Simulation summary

| Formula | System | Theory | Remark | Result |
|---|---|---|---|---|
| (101) face of alpha-cristobalite SiO₂ carrying 4.9 hydroxyls per square nanometre as single silanols | C atom (in C13H17HfO4; bonded to H, O and 2 C) of the adsorbed product of the step O-Hf(MeCp)2(OMe)* + O3 → O-Hf(MeCp)(OMe)(MeCpO3)* (earlier: Hf(MeCp)2Me(OMe) binds at O-H and loses Me as CH4), coverage 0.61 per nm² | PBEsol ΔSCF on r2SCAN+rVV10 geometries | not checked against measurements; the product may have lower forms | core-level C 1s binding-energy shift (relative to C bonded to H, 2 C and Hf in gaseous Hf(MeCp)2Me(OMe), a mean over 4 such atoms) 1.94 eV |
| hydroxylated monoclinic (-111) HfO₂ with surface densities of 2.3 × 10¹⁴ cm⁻² terminal OH, 2.3 × 10¹⁴ cm⁻² bridging OH and 2.3 × 10¹⁴ cm⁻² H₂O | C atom (in C5H7O2; bonded to O and 2 C; one of 2 alike) of reacted acetylacetone (enol) (split into C5H7O2 (on Hf) and H (on O)), coverage 0.76 per nm² | r2SCAN ΔSCF on r2SCAN+rVV10 geometries | not checked against measurements; other products may be lower | core-level C 1s binding-energy shift (relative to C bonded to O and 2 C in gaseous Hacac, C-O 1.25 Å, C-C 1.43 to 1.50 Å) -1.03 eV; initial-state part of the C 1s shift (relative to C bonded to O and 2 C in gaseous Hacac, C-O 1.25 Å, C-C 1.43 to 1.50 Å) 0.20 eV; final-state (screening) part of the C 1s shift (relative to C bonded to O and 2 C in gaseous Hacac, C-O 1.25 Å, C-C 1.43 to 1.50 Å) -1.23 eV |
| Al₂O₃ (amorphous, 7.2 surface OH per nm²) | C atom (bonded to 3 H and N; one of 4 alike) of intact adsorbed Hf(NEtMe)4, coverage 0.45 per nm² | PBEsol ΔSCF on r2SCAN+rVV10 geometries | not checked against measurements; one small patch, and a learned potential made the glass; the surface is metastable, as it has a lower form; at best metastable, as a reacted form is lower | core-level C 1s binding-energy shift (relative to C bonded to 3 H and N in gaseous Hf(NEtMe)4, a mean over 4 such atoms) -0.22 eV |